Simulation summary

formula & symmetry & functional & result \\
\hline
Mg6Pd2Zn & P-3m1 & DFT-r2SCAN & states at the Fermi level per eV per atom of its element (Pd 4d) 0.099; states at the Fermi level per eV per atom of its element (Zn 3d) 0.003 \\
NiRh3Ir12 & P4/mmm & DFT-r2SCAN & states at the Fermi level per eV per atom of its element (Ni 3d) 0.90; states at the Fermi level per eV per atom of its element (Rh 4d) 0.83; states at the Fermi level per eV per atom of its element (Ir 5d) 0.92 \\
Eu4Bi2O & I4/mmm & r²SCAN+rVV10 & states at the Fermi level per eV per atom of its element (Eu 5d) 0.040; states at the Fermi level per eV per atom of its element (Eu 4f) 0.068; states at the Fermi level per eV per atom of its element (Bi 6s) 0.003; states at the Fermi level per eV per atom of its element (Bi 6p) 0.017; states at the Fermi level per eV per atom of its element (O 2p) 0.010 \\
Ti2MnSi3 & P63/mmc & DFT-r2SCAN & states at the Fermi level per eV per atom of its element (Ti 3d) 0.97; states at the Fermi level per eV per atom of its element (Mn 3d) 1.00; states at the Fermi level per eV per atom of its element (Si 3p) 0.10 \\
ScTaNb4 & P-1 & DFT-r2SCAN & states at the Fermi level per eV per atom of its element (Sc 3d) 0.88; states at the Fermi level per eV per atom of its element (Ta 5d) 1.01; states at the Fermi level per eV per atom of its element (Nb 4d) 1.03 \\
RbBaFe2Cl8 & C2/m & r²SCAN+U+rVV10 & states at the Fermi level per eV per atom of its element (Ba 5d) 0.044; states at the Fermi level per eV per atom of its element (Fe 3d) 3.50; states at the Fermi level per eV per atom of its element (Cl 3p) 0.19 \\
HfNbPt4 & C2/m & DFT-r2SCAN & states at the Fermi level per eV per atom of its element (Hf 5d) 0.31; states at the Fermi level per eV per atom of its element (Nb 4d) 0.46; states at the Fermi level per eV per atom of its element (Pt 5d) 0.11 \\
EuPd3B & Pm-3m & DFT-r2SCAN & states at the Fermi level per eV per atom of its element (Eu 5d) 0.34; states at the Fermi level per eV per atom of its element (Eu 4f) 1.63; states at the Fermi level per eV per atom of its element (Pd 4d) 0.46; states at the Fermi level per eV per atom of its element (B 2p) 1.04 \\
V2S3 & P-1 & DFT-r2SCAN & states at the Fermi level per eV per atom of its element (V 3d) 0.45; states at the Fermi level per eV per atom of its element (S 3p) 0.13 \\
Pt2AgAu & R-3m & DFT-r2SCAN & states at the Fermi level per eV per atom of its element (Pt 5d) 0.59; states at the Fermi level per eV per atom of its element (Ag 4d) 0.045; states at the Fermi level per eV per atom of its element (Au 5d) 0.081 \\
LaMg8 & I4/mmm & DFT-r2SCAN & states at the Fermi level per eV per atom of its element (La 5d) 0.90; states at the Fermi level per eV per atom of its element (La 4f) 0.057 \\
CaAg4 & I4/m & DFT-r2SCAN & states at the Fermi level per eV per atom of its element (Ca 3d) 0.48; states at the Fermi level per eV per atom of its element (Ag 4d) 0.029 \\
MgNb5Rh6 & P2/m & DFT-r2SCAN & states at the Fermi level per eV per atom of its element (Nb 4d) 0.91; states at the Fermi level per eV per atom of its element (Rh 4d) 0.41 \\
Ca2Au3Zn4Al & P-4m2 & DFT-r2SCAN & states at the Fermi level per eV per atom of its element (Ca 3d) 0.57; states at the Fermi level per eV per atom of its element (Au 5d) 0.072; states at the Fermi level per eV per atom of its element (Zn 3d) 0.008; states at the Fermi level per eV per atom of its element (Al 3p) 0.66 \\
Ti2SnP & R3m & DFT-r2SCAN & states at the Fermi level per eV per atom of its element (Ti 3d) 1.15; states at the Fermi level per eV per atom of its element (Sn 5s) 0.008; states at the Fermi level per eV per atom of its element (Sn 5p) 0.24; states at the Fermi level per eV per atom of its element (P 3p) 0.029 \\
V2RuRh9 & P4/mmm & DFT-r2SCAN & states at the Fermi level per eV per atom of its element (V 3d) 0.80; states at the Fermi level per eV per atom of its element (Ru 4d) 1.50; states at the Fermi level per eV per atom of its element (Rh 4d) 0.63 \\